Calculated properties

In₂Ge₃Sb₂ in Pm | HSE06+D3 | mean atomic volume: 28.7 Å³/atom
MgTaSbO₆ in Cmmm | r2SCAN+rVV10 | calculated electronic band gap: 3.37 eV